{"compound": "orthorhombic WNi₂", "space_group": "Immm", "system": "(001)-plane biaxial strain: -1%", "method": "r²SCAN", "theoretical band gap [eV]": 0.00}